Calculated properties

Within B3LYP, Mg4HgZnTe6 in P3m1, No. 156 is found to have a calculated energy band gap of 1.7 eV. GaAl2PAs2 in P3m1, No. 156 was studied in r2SCAN meta-GGA, where its calculated energy band gap equals 1.6 eV. 3R-NbSe2 (biaxially strained by -1% in the (0001) plane) was studied in GFN1-xTB (tight binding) (remark: doubtful: it relaxed to a cell whose proportions differ from the given one's by over 8%), where its lowest zone-center optical phonon frequency (negative if imaginary) equals 97.66 1/cm. BaNiO3 in P63mc, No. 186 (uniaxial [11-20] strain of -3%) was studied in PET-OMat-S (machine-learned potential), where its ΔE vs. the undeformed cell equals 5.593 meV/atom and its uniaxial normal stress (compression negative) equals -4.505 GPa. ZrNbGe in I4/mmm, No. 139 was studied in r2SCAN+SOC, where its mean atomic volume equals 19 Å³ per atom. HfAuZn4 in P6/mmm, No. 191 was studied in DFT (PBEsol) (remark: without LO-TO splitting), where its highest optical phonon frequency at Γ equals 227 1/cm. Measurements on Ni2B (I4/mcm) find a band gap of 0 eV (metallic, no gap). Within AM05, Ni2B in C2/m is found to have a calculated energy band gap of 0.0 eV. NiAgZn5 in P4/mmm, No. 123 was studied in DFT (PBEsol), where its lowest zone-center optical phonon frequency (negative if imaginary) equals 66.87 1/cm.